Computed values

1. amorphous InZnO_x (In/Zn = 1/5), O atom (neighbours Zn at 1.92 Å (which has 4 O), Zn at 1.98 Å (4 O), Zn at 2.01 Å (4 O), In at 2.25 Å (5 O)), sample 1, generated by quenching, no defect introduced, smeared by 1 eV, energy axis anchored to the peak position measured for ZnO: LAK with a full core hole on r2SCAN geometries (remark: such values missed their lab check; a learned potential made the glass) O K-edge absorption threshold (taken at a cross-section of 0.25 Mb) 531.68 eV, O K-edge XAS centroid (528–548 eV) 538.33 eV, position of the 1st of 2 absorption peaks at the O K edge 534.9 eV, O K-edge absorption peak energy (2nd of 2 peaks) 537.0 eV
2. hydroxylated m-ZrO2(-111), 4.5 bridging OH groups per nm², ordered monolayer of the silanetriol C12H28O3Si (O-H* + R-Si(OH)3 → O-Si(OH)2R* + H2O, R = dodecyl), 4.51 molecules/nm², 2 per cell: r2SCAN+rVV10 on rev-vdW-DF2 geometries (remark: not checked against measurements; the silanes aren't cross-linked; includes a rearrangement of the surface) reaction energy per molecule relative to the uncoated surface and gas-phase molecules (negative = favorable) -2.02 eV
3. amorphous 2:3:1 indium-gallium-zinc oxide, Ga atom (with a share of the trapped electrons; neighbours O at 1.89, 1.91 and 2.04 Å; nearest metal Zn at 2.62 Å; 1.51 Å from the defect) at an O vacancy (charge 0; the missing O was bonded to 2 Ga and 1 Zn; nearest metals Ga at 1.5 Å, Zn at 1.8 Å, In at 2.5 Å, Ga at 3.0 Å and Zn at 3.2 Å): r2SCAN (remark: not checked against measurements; a learned potential made the glass; with the core hole its sign may differ) initial-state Ga 1s core-level shift (CLS) from the mean Ga binding energy in the defect-free film -0.14 eV, initial-state contribution to the Ga 1s binding energy shift, referenced to the same atom with no defect present -0.27 eV
4. amorphous GaZnO_x (Ga/Zn = 1/2), Zn atom (bonded to 4 O; 3.00 Å from the defect) at interstitial H (charge +1; as a hydroxyl; nearest metals Ga at 2.5 Å, Zn at 2.6 Å, Zn at 2.7 Å, Ga at 2.8 Å and Zn at 3.0 Å): LAK on r2SCAN geometries (remark: such values missed their lab check; a learned potential made the glass; includes a lasting rearrangement of the glass) ⁶⁷Zn NMR quadrupolar coupling parameter C_Q 22.1 MHz
5. cubic yttrium oxide, Co replacing Y, Y site, CN = 6 (O), d_avg = 2.28 Å, M = 6 μB (q = +2), 5 μB (q = +1), metastable at q = +1: DD-r2SCAN (remark: the same atoms are lower as another defect; the spin is unsure; a lower electronic state was found; the host also self-traps holes; such barriers missed their lab check, and real ones can be far lower) nonradiative hole capture barrier in the Marcus approximation, charge state +1 before capture 0.00 eV
6. tantalum hemicarbide [P-3m1], Cd replacing Ta: PBEsol on r2SCAN geometries (remark: not checked against measurements) Cd impurity formation energy, referenced to bulk Cd and bulk Ta 3.75 eV
7. an extra F atom in amorphous Ru70Ta30, in one cell, at the highest saddle of the easiest endless path, with nearby atoms Ta 2.04, Ta 2.06, Ru 2.24 Å away, without zero-point energy: RPBE on rescaled r2SCAN geometries (remark: not checked against measurements; for H in metallic glasses such barriers are mostly above the measured ones; a learned potential made the glass) permeability activation energy EΦ per atom referenced to F2(g) 0.90 eV
8. polar orthorhombic ZrO2 (space group Pca2_1) with 3.12% of the cations replaced by Sr and 3.12% by Mo, cell relaxed to zero stress, single Zr30SrMoO64 SQS, lowest-energy polarization inversion path found with no imposed uniformity, 32 f.u.: HSE06 on r2SCAN+rVV10 geometries calculated band gap (at the transition state) 3.61 eV